Simulation summary

With DD-PBE0 on HSE06 geometries, we obtain for interstitial Mo in wurtzite GaN (space group P63mc) (charge +3, spin 3/2, about Cs symmetry, nucleus: Ga with 4 N at 1.82 to 2.21 Å, 1 Mo at 2.48 Å and 1 Ga at 2.62 Å, 2.48 Å from the atom with the most spin) (remark: the isotropic part lacks core polarization) an A_iso(⁶⁹Ga) of -17.5 MHz and a ⁶⁹Ga anisotropic hyperfine parameter b (A∥ = a + 2b) of 4.62 MHz.
Calculations on N on O's site next to Zn on Ga's site in beta-Ga2O3 (space group C2/m) (charge +3, spin 1/2, on the Ga site with 4 O at a mean 1.84 Å and the O site with 3 Ga at a mean 1.91 Å, about Cs symmetry, nucleus: Ga with 6 O at 1.86 to 2.25 Å, 2.62 Å from the atom with the most spin) with r2SCAN on HSE06 geometries (remark: the isotropic part lacks core polarization; in a test radical the isotropic part was over 25% off the all-electron value) yield an A_iso(⁶⁹Ga) of 48.2 MHz and a ⁶⁹Ga anisotropic hyperfine parameter b (A∥ = a + 2b) of 2.87 MHz.